Simulation summary

[DFT (LDA)] Sn3ZrSSe7 (P3m1): energy of formation = -0.61 eV/atom
[MACE-MPA-0 (machine-learned potential)] Ta-Pt-Cu compound TaPtCu (P-6m2): shear modulus (Hill average) = 74.27 GPa, Young's modulus (Hill average) = 201.7 GPa, elastic constant C11 = 379.2 GPa, elastic constant C12 = 203.9 GPa, elastic constant C13 = 127.5 GPa, elastic constant C33 = 449.8 GPa
[PET-MAD-S 1.6 (machine-learned potential)] TlAgCsFrCl6 (F-43m) (remark: without LO-TO splitting): top optical phonon = 231 cm-1
[r2SCANh] ScSb3Se4S2 (Pm): calculated band gap = 1.27 eV